Computed values

rev-vdW-DF2 gives cyclo[CH2CHCHCHCHCH]* decomposition to C6H6* and adsorbed atomic hydrogen on the (321) surface of molybdenum (remark: not checked against measurements) a reaction energy with each species adsorbed separately of -0.72 eV.
rev-vdW-DF2 gives the loss of one H atom from adsorbed CH2C(CH2)CH2O to the Ru(0001) surface, leaving CH2C(CH2)CHO* and H* (remark: not checked against measurements) a reaction energy with each species adsorbed separately of -0.38 eV.